{"compound": "regular C-C bond with an added H atom near the SiO2/polar-face 4H-SiC interface (model 4)", "system": "1.1 Å into the 4H-SiC from interface 1, the Si face, (0001), of 4H-SiC against SiO2", "method": "r2SCAN meta-GGA", "remark": "one site in one model; the same calculation in HSE06 missed its lab check", "position of the 0/-1 charge transition level relative to the valence-band maximum of 4H-SiC [eV]": 1.91}